Calculated properties

Compound; Space group; System; Functional; Reflectance (589 nm) [%]; Refractive index n (λ = 589 nm); k (589 nm); Refractive index n (λ = 193 nm); k (193 nm)
trigonal Ti₂NbSi₃C₆; P3m1; -; MGGAC; 33.44; 3.624; 0.631; 1.753; 1.905
orthorhombic Ti₂ZnO₄; Cmcm; constrained to the ZnAl₂O₄ lattice; DFT (r2SCAN); 48.75; 1.423; 2.288; 2.200; 0.900
tetragonal Ga₂Cu₄HfSc; P4/mmm; -; DFT (r2SCAN); 67.91; 2.004; 3.995; 1.322; 2.390
rhombohedral Fe₅Ta₃; R32; -; DFT (PBEsol); 62.98; 3.974; 4.266; 1.228; 2.740